melt-quenched amorphous Nb0.45W0.28La0.17Ti0.1O2.42
functional: r2SCAN+rVV10
remark: a learned potential made the glass
cation coordination number (mean): 5.569
average bond length d_avg: 2.038 Å
ΔE_form: -2.825 eV/atom